Calculated properties

According to MACE-MPA-0 (machine-learned potential), Mo<sub>5</sub>Ni<sub>6</sub>Al [Immm] (remark: without LO-TO splitting) has a highest phonon wavenumber at q = 0 (without LO–TO splitting) of 275 cm-1.
According to PET-MAD-S 1.6 (machine-learned potential), V4Pt5Pd [P4/mmm] (remark: without LO-TO splitting) has a highest phonon wavenumber at q = 0 (without LO–TO splitting) of 315 cm-1.